We ran r2SCAN+U on Li5Mn2Fe3O10 [#2] and found that its density is 4.27 g cm⁻³ and its energy relative to competing phases is 40 meV/atom.
We ran DFT-r2SCAN on LiSmW2O8 (100) [#2] (remark: 4f levels left out) and found that its ionization energy is 7.32 eV.
When alpha-AgVO3 is calculated with DD-RSH-CAM with spin-orbit coupling, the theoretical smallest vertical gap relative to the band gap Eg, both from DD-RSH-CAM is 0.20 eV.
When K4UO5 [P-1] is calculated with DFT-r2SCAN, the interstitial lithium storage capacity is 56 mAh/g.
When RhInSb (111) [#216] is calculated with DFT-r2SCAN (remark: on the In side of (111), O next to In, H to Rh), the Ea(H2O* dissociation, r2SCAN) is 0.88 eV, the dissociative adsorption barrier of gas-phase H2O (r2SCAN) is 0.62 eV and the DFT-r2SCAN transition-state energy for bond cleavage in H2O is 0.615 eV.
When CrMoF6 [#148] is calculated with a search for hops corrected in HSE06 (with a learned potential, which alone relaxed some or all structures) (remark: here with no correction for the supercell's size), the V_F hopping barrier E_mig for the easiest percolating pathway at the HSE06 level is 0.925 eV.
When Ca4Al6O13 (110) [#217] is calculated with HSE06, as a correction to r2SCAN (remark: a learned potential puts a cut that couldn't be used 1.15 J/m² lower), the IP (HSE06) is 7.93 eV and the HSE06 electron affinity is 2.37 eV.
We ran evGW0 on Sn2SeBr2 [#166] and found that its theoretical energy gap is 1.59 eV.
We ran DFT-r2SCAN on the point defect V_N[0] in ScZrN2 [#123] and found that its total magnetic moment change ΔM upon vacancy formation is 0.00 μB.
When Pd3Cu [I4/mmm] is calculated with DFT-r2SCAN (remark: the magnetic order is undecided), the magnetic moment per atom is 0.17 μ_B/atom.
We ran DFT-HSE06 on GeSiO4 [P3121] and found that its theoretical energy gap is 6.45 eV.
We ran DFT-HSE06 on CaZn2F6 [#162] and found that its theoretical energy gap is 7.25 eV.
We ran DFT-r2SCAN on mullite-type Bi2Al4O9 (010) and found that its ionization energy is 5.88 eV.
We ran DFT-r2SCAN on Pb6SnO8 [#216] and found that its magnetic moment per atom is 0.00 μ_B/atom.
When Ag3PTe4 [Pmn21] is calculated with DFT-HSE06, the formation enthalpy is -0.07 eV atom⁻¹.
When K2ZnSiO4 [Pca21] is calculated with a calculation of effective masses (r2SCAN on HSE06's structure, without spin-orbit coupling), the splitting between the spin-up and spin-down conduction band minima is 0.00 eV, the energy separation to the next conduction band at the CBM is 1.10 eV, the smallest separation ΔE_min to the next band for near-edge hole states is 0.00 eV, the lowest hole effective mass in any crystal direction is 13.35 m0, the maximum eigenvalue of the hole effective-mass tensor is 49.35 m0 and the splitting between the spin-up and spin-down valence band maxima is 0.00 eV.